DFT results

According to PBEsol, a neutral O monovacancy (next to 2 Ga and 1 Sb) in Ga2MnSbO8 in Cmmm, #65 (simulation box of 24 atoms) has a density of states within about 0.4 eV of the Fermi level of 0.047 states/eV per atom, a spin polarisation near the Fermi level of 19.81 %, a net spin moment of the cell of 6 μB and a largest spin moment on one atom of 2.480 μB. According to r²SCAN+D3(BJ), a neutral O monovacancy in Ga2Sc6O in Fm-3m, #225 (simulation box of 36 atoms) has a density of states within about 0.4 eV of the Fermi level of 0.981 states/eV per atom. According to LDA, a neutral P vacancy in HfV2P in Cmcm (24-atom cell) has a density of states within about 0.4 eV of the Fermi level of 0.806 states/eV per atom. According to LDA, a neutral O interstitial in YNi3Zn2 in Cmmm (36-atom cell) has a density of states within about 0.4 eV of the Fermi level of 0.629 states/eV per atom. At the PBEsol level, Ni3RuSi2 in Pmc21, #26 shows a density of states within about 0.4 eV of the Fermi level of 0.595 states/eV per atom. At the r²SCAN-L level, a neutral Ga-on-Pt antisite defect in GaPt2Fe in I4/mmm, #139 (simulation box of 32 atoms) shows a density of states within about 0.4 eV of the Fermi level of 0.629 states/eV per atom, a spin polarisation near the Fermi level of -57.39 %, a net spin moment of the cell of 25.63 μB and a largest spin moment on one atom of 2.970 μB. According to HSEsol, In8Ag4Eu in C2/m, #12 has a density of states within about 0.4 eV of the Fermi level of 0.282 states/eV per atom, a spin polarisation near the Fermi level of 0.47 % and a largest spin moment on one atom of 7.017 μB. According to LDA, a neutral Sn-on-Mo antisite defect (site 2 of 2) in SnMo2Se6 in Cm, #8 (simulation box of 27 atoms) (remark: doubtful: the cells may differ in a second way, such as a distortion that only some of them made, so their differences needn't come from the stated change) has a density of states within about 0.4 eV of the Fermi level of 0.318 states/eV per atom.